Computed values

compound	symmetry	theory	E_f [eV per atom]
trigonal In3Ga3P4As2	P3m1	DFT (PBEsol)	-0.2
tetragonal CoNiGa2	P4/mmm	r2SCAN meta-GGA	-0.3